Calculated properties

| Formula | Space group | Method | Static dielectric constant κ | lab value |
|---|---|---|---|---|
| CaZn₂As₂ | P3̄m1 | HSE06 | 18.3 | - |
| R-Nb₂O₅ | - | r2SCAN+rVV10 | 22.1 | Nb2O5 (amorphous): static permittivity 41.4 (ac value) |
| alpha-ZrNI | Pmmn | r2SCAN+rVV10 | 15.5 | - |
| As2O | Pmn21 | r2SCAN+rVV10 | 16.1 | - |